DFT results

When a Ga atom (bonded to 4 O; 3.57 Å from the defect) at an O vacancy holding one H (charge +1; as H on metal; the missing O was bonded to 2 In and 2 Zn; nearest metals Zn at 2.0 Å, Zn at 2.0 Å, In at 2.1 Å, Zn at 3.2 Å and Ga at 3.3 Å) in a-InGaZnO4 cooled at a rate of 270 × 10¹² K/s is calculated with r²SCAN (remark: not checked against measurements; a learned potential made the glass; includes a lasting rearrangement of the glass; without the cell's charged background, about 0.2 eV higher per unit of positive charge; with the core hole its sign may differ), the initial-state gallium 1s core-electron binding energy minus its mean value in the film without defects is 0.02 eV and the change in the atom's initial-state Ga 1s binding energy on introducing the defect is -0.07 eV.